Simulation summary

## ZnS (P3m1)
r2SCAN results
mh* (harmonic average over directions): 0.427 m_e
experiment: ZnS (wurtzite, P63mc): hole mass = 0.6 m_e

## AlGaMn (P4_2/mmc)
LAK results
computed band gap: 0.0 eV